First-principles data

Si: silicon with 2 B, 1 F and 1 H added, and 1 Si removed, in charge state −1, structure 12677a by PBEsol -> energy relative to the starting structure -0.62 eV
GaAs with Be impurities at 10^17 cm⁻³, grown at 1000 °C under conditions corresponding to 0.6 on a scale from anion-poor (0) to anion-rich (1) by HSE (33% exact exchange) with charged-cell correction -> acceptor ionisation energy 0.0205 eV
Mo3Ge4Si2 (Pnma), interstitial H by DFT-r2SCAN -> binding energy (BE) of one additional H atom -0.88 eV, volume change on inserting one H atom 3.1 Å^3, change in total magnetic moment of the cell on adding one H atom 0.00 μB
tetragonal Eu₂AsSe (P4/mmm) by r²SCAN+rVV10 -> formation energy from the elements -1.9 eV/atom
tetragonal YSbS (I4/mmm) by r²SCAN+rVV10 -> cell volume per atom 24 Å³/atom
LaRuGe (P4/nmm) by DFT-PBE -> formation energy from the elements -0.7 eV/atom
cubic LiLu₂Os (Fm3̄m), ISPIN = 1 by r²SCAN+rVV10 -> calculated density 11.99 g cm⁻³, E_coh 5.13 eV/atom, DOS(EF) 0.606 per eV per atom
tetragonal SnClF₃ (I4mm) by r²SCAN+rVV10 -> cell volume per atom 19 Å³/atom
tetragonal Al₄GeAs₂I₂ (I4̄m2) by r²SCAN+rVV10 -> computed direct gap Eg^dir 0.86 eV
hexagonal LaPt₄B (P6/mmm) by r²SCAN+rVV10 -> calculated density 15.57 g cm⁻³, signed distance to the hull of all other phases (positive above) -6 meV/atom, E_coh 6.71 eV/atom, DOS(EF) 0.28 per eV per atom
WS₂ with Nb impurities at 10^20.7 cm⁻³, grown at 800 °C under conditions corresponding to 0.9 on a scale from anion-poor (0) to anion-rich (1) by r²SCAN (remark: an upper limit) -> common logarithm of the compensating charge per cubic centimetre 12
orthorhombic Ca₂MgAs₂ (Cmc2₁) by the study of doping limits (r²SCAN+rVV10, against HSE06's band edges) -> n-type Fermi-level pinning position below the conduction band edge -0.16 eV, lowest Fermi level attainable by p-type doping, referenced to the VBM 0.30 eV
orthorhombic Pd₃Bi (Pmma) by DFT-r2SCAN -> formation energy from the elements -0.2 eV/atom
orthorhombic Na₃NO₄ (Pmn2₁) by DFT-r2SCAN -> net spin moment 0.0 Bohr magnetons per atom
tetragonal Cs₃CaH₅ (P4/mmm) by DFT-r2SCAN -> calculated density 3.21 g cm⁻³, signed distance to the hull of all other phases (positive above) 0 meV/atom, E_coh 2.16 eV/atom
orthorhombic CaY₂Pd (Cmcm) by DFT-r2SCAN -> maximum magnetic moment on an individual atom 0.17 μB, saturation magnetic polarisation Js 0.13 T, absolute spin polarisation at the Fermi level 9 %